formula & symmetry & system & method & remark & isotropic ¹¹⁹Sn hyperfine coupling constant A_iso [MHz] & anisotropic part (A∥ − a)/2 of the ¹¹⁹Sn hyperfine interaction [MHz] \\
\hline
rutile SnO2 & P42/mnm & Ga on Sn's site next to a vacancy of O, charge +2, spin 1/2, about Cs symmetry, nucleus: Sn with 6 O at 2.04 to 2.10 Å, 4.85 Å from the atom with the most spin, mean of 2 alike & PBEsol on HSE06 geometries & the isotropic part lacks core polarization & 21.4 & -0.21 \\